Calculated properties

| Crystal | System | Method | Remark | Arrhenius activation energy for product desorption into the gas phase at 250 °C [eV] | log10(k_des/s⁻¹) of the gaseous product at 250 °C |
|---|---|---|---|---|---|
| amorphous SiO2 with 4.1 OH per nm² | reaction O-H* + Hf(NEtMe)4 → O-Hf(NEtMe)3* + HNEtMe (Hf(NEtMe)4 = tetrakis(ethylmethylamido)hafnium) at a full inhibitor layer of (dimethylamino)trimethylsilane (bound by SiMe3(NMe2) + H* → SiC3H9* + C2H7N; 2.8 per nm²), less one molecule per cell,, 1.45 nm² cell, gas at 10 Pa | transition-state theory on optB88-vdW//r2SCAN+rVV10 | not checked against measurements; one patch of a glass that a learned potential made; the slab has a lower form; with estimated vibrations | 0.64 | 11.9 |